Calculated properties

tetragonal Sc2AlN3 (space group I4/mmm, #139); GGA-PBE; a-axis lattice constant 3.125 Å; c-axis lattice parameter 13.07 Å; ρ_calc 4.135 g/cm³; mean nearest-neighbour distance 2.103 Å; shortest N nearest-neighbour distance 2.083 Å; longest N bond length in the first coordination shell 2.327 Å
monoclinic PtPdAu2 (space group P2/m, #10), +1% uniaxial strain along [001]; GGA-PBE; a-axis lattice constant 4.957 Å; lattice constant b 2.855 Å; c-axis lattice parameter 5.013 Å; ρ_calc 17.33 g/cm³; mean nearest-neighbour distance 2.855 Å; shortest Pt nearest-neighbour distance 2.855 Å